Calculated properties

* vanadium chromium boride VCrB₈ (P2/m): r2SCAN+rVV10 volume 7.5 Å³ per atom